DFT results

crystal, space group, case, functional, remark, result
"metal–ferroelectric–metal stack (P4mm PbZr0.5Ti0.5O3 (001) film, IrAl (001) electrodes with Ir termination, short-circuited)", -, "17 cation planes thick, ending in (Zr,Ti)O2, ordered alloy, CsCl-type IrAl strained to fit the film, abrupt single-domain model, planes counted from the interface that the polarization points away from", r2SCAN+rVV10, not checked against measurements; the electrode is strained by up to 5.7%, electronic density of states D(EF) in cation layer 13 0.0038 per eV per cation; electronic density of states D(EF) in cation layer 14 0.0064 per eV per cation; electronic density of states D(EF) in cation layer 15 0.17 per eV per cation; electronic density of states D(EF) in cation layer 16 0.015 per eV per cation; electronic density of states D(EF) in cation layer 17 0.23 per eV per cation
MoOCl4* dissociation into MoCl4* and O* on Si-terminated Mo3Si(110) with 7.4 preadsorbed Cl atoms per nm², -, 1.35 nm² cell, r2SCAN+rVV10//rev-vdW-DF2, "the same calculation in rev-vdW-DF2 missed its lab check on clean surfaces' barriers; the layer rearranges into a higher form than its reference, and a lower one may exist; it binds differently on the clean surface", "transition-state destabilization relative to the clean surface, both energies referenced to the gas (positive = less stable) 3.12 eV"
"Se at the S site of monolayer GeS in its puckered, phosphorene-type phase (free-standing)", -, -, HSE06, depends on the cell's size; the defect holds the carrier little better than the perfect sheet does; the carrier is lower when delocalised; such values missed their lab check, (0/+) thermodynamic transition level above the valence band edge -0.41 eV; donor ionization energy (0/+) 2.86 eV; absolute (+1/0) transition level (vacuum level = 0) -6.00 eV
slab of Pca2_1 Hf0.5Zr0.5O2(001) in contact on both sides with the Si face of short-circuited CoSi2(001) electrodes, -, "8 cation planes thick, ordered alloy, fluorite-type CoSi2 strained to fit the film, abrupt single-domain model, polarization counted from cubic fluorite, with 1/2 O removed and 1/2 F added for each outermost cation at its top interface, polarized toward the top interface", PBEsol on r2SCAN+rVV10 geometries, not checked against measurements; the electrode is strained by up to 5.1%, out-of-plane electric field in the film (negative when opposite to the polarization) 1.3 MV/cm
Pt atom dissolved interstitially in amorphous NbN, -, "relaxed from the largest voids, mean over sites", r2SCAN, a learned potential made the glass, net atomic charge of Pt at its resting site from Bader analysis -0.73 e; volume of the Bader basin of Pt at its resting site 20.9 Å3; local moment on the Pt atom at its resting site 0 μB; nearest-neighbor distance of Pt in the relaxed structure 2.13 Å
single cobalt adatom on Cu(100) whose surface layer is a quarter Ru, -, -, PBEsol, the added element's arrangement is assumed, "shortest interatomic distance to Ru at the equilibrium adsorption site (lowest in energy) 2.22 Å; adatom height at the lowest-energy site, relative to the outermost atom of the clean surface 1.47 Å; net atomic charge from Bader analysis at the most stable site 0.14 e; Hirshfeld spin moment (absolute value) of the adsorbed atom at its global-minimum adsorption site 1.99 μB"
monoclinic ZrO2, P21/c, "Ge_Zr-Sc_Zr pair, charge -1, atom: O with 1 Ge at 1.91 Å, 2 Zr at 2.22 to 2.26 Å and 1 Sc at 2.67 Å, 1.9 Å from the defect", PBEsol ΔSCF on r2SCAN geometries, such values missed their lab check, O 1s XPS chemical shift vs. the equivalent site in the defect-free crystal -0.18 eV; O 1s core-level binding energy shift relative to the average over O sites in the perfect crystal 0.04 eV
a Ge vacancy near the interface of HfO2 on Ge(001), -, "0.5 Å into the Ge from interface 1, the upper (001) face of Ge against HfO2, at a site bonded to 2 Ge + 2 O, Fermi level at the VBM of Ge, against Ge", HSE06, one site in one model; includes a wider rearrangement of the stack; not converged with the cell's size; not checked against measurements, E_f (q = -2) 1.93 eV; E_f (q = -3) 2.78 eV; E_f (q = -4) 3.81 eV
Ga1 Sb1, F-43m, "under a constant hydrostatic pressure of 4 GPa, in shear on (111) along [11-2], other stresses relaxed, stress and strain counted from the hydrostatic state", r2SCAN, -, ΔH_strain at 21% shear strain 83.5 meV atom⁻¹; ΔH_strain at 24.5% shear strain 105.8 meV atom⁻¹; ΔH_strain at 26.3% shear strain 117.7 meV atom⁻¹; ΔH_strain at 28% shear strain 128.5 meV atom⁻¹; ΔH_strain at 29.8% shear strain 139.8 meV atom⁻¹; ΔH_strain at 31.5% shear strain 150.9 meV atom⁻¹
reaction Ni(iPr-amd)* → Ni* + iPr-amd* on Ni/Si-terminated NiSi(010) (axes b < a < c), -, "iPr-amd: N,N'-diisopropylacetamidinate", r2SCAN+rVV10//rev-vdW-DF2, the same calculation in rev-vdW-DF2 missed its lab check, transition-state energy relative to the adsorbed reactant 1.10 eV
Ru(0001) surface with a (2×2) overlayer of O in hcp hollows at 0.25 ML coverage, -, "band of the antisymmetric N-C stretch of CH3 bonded to N (mixed with the rock of CH3 bonded to N; the lower in wavenumber of 2 such; one mode per cell) at the reacting site after the step Hf(NMe2)4 → Hf(NMe2)3* + NMe2*, 1.0 nm² cell", PBEsol, such values missed their lab check in r2SCAN+rVV10; the product may have lower forms, ν̃_harm 1011 1/cm
aqueous-phase Si–N bond breaking by H3PO4 in silicon nitride modeled by the Si(OH)3-NHSi(NH2)3 cluster, -, "3 further explicit waters, etchant at 1 mol/L, associative path", ωB97M-V/SMD//B3LYP-D4, "this method missed its lab check; in ωB97M-V/SMD it lies below a neighboring minimum, so is no barrier from that side", "ΔG of TS2 vs. separated reactants (Si–N cleavage, 25 °C) -7.6 kJ/mol"
an extra Sb atom in organosilicate glass (SiCOH) with one methyl group to three Si, -, "charge -1, Fermi level at mid-gap, mean over cells' lowest sites", PBEsol on r2SCAN geometries, not checked against measurements; the glass is a bond-switching model, E_sol vs. bulk Sb 3.81 eV; solution energy relative to an isolated Sb atom 0.71 eV
amorphous In-Zn oxide (In:Zn = 2:1), -, "O atom (bonded to 2 In and 2 Zn; 3.61 Å from the defect) at an O vacancy with one H 3.3 Å away (charge -1; as H on metal; the missing O was bonded to 3 In and 1 Zn; the metals nearest to the vacant site are In at 1.8 Å, In at 1.9 Å, In at 2.0 Å, In at 3.4 Å and In at 3.5 Å)", HSE06 on r2SCAN geometries, "such values missed their lab check; a learned potential made the glass; metals trap two of the electrons, and in HSE06 such forms are almost never as stable as charge +1", nuclear quadrupole coupling constant C_Q of ¹⁷O -4.89 MHz
a-InGaO (In:Ga = 1:5), -, "O atom (bonded to 3 Ga; 2.46 Å from the defect) at interstitial H (charge -1; as H on metal; nearest metals Ga at 1.6 Å, Ga at 1.7 Å, Ga at 2.7 Å, Ga at 3.1 Å and Ga at 3.1 Å)", LAK on r2SCAN geometries, such values missed their lab check; a learned potential made the glass; usually not the lowest form at this charge, nuclear quadrupole coupling constant C_Q of ¹⁷O 4.38 MHz
amorphous phase of In-Ga-Zn-O with 5:1:3 cation stoichiometry, -, "Ga atom (bonded to 4 O; to 5 O without the defect; 3.77 Å from the defect) at two interstitial H from a split H2 (charge 0; as one H on metal and a hydroxyl; the metals nearest to either H are Zn at 1.7 Å, Zn at 2.0 Å, In at 2.5 Å, In at 2.6 Å and In at 2.6 Å)", LAK on r2SCAN geometries, such values missed their lab check; a learned potential made the glass, ⁷¹Ga quadrupolar coupling constant C_Q -22.4 MHz